Computed values

rev-vdW-DF2 run on Pd2PBr (P-6m2) (remark: doubtful) finished: density of states within about 0.4 eV of the Fermi level = 0.686 states/eV per atom
LDA run on ordered W0.75Mo0.25S0.5Te1.5 (Pm), at 4 GPa finished: density of states within about 0.4 eV of the Fermi level = 0.329 states/eV per atom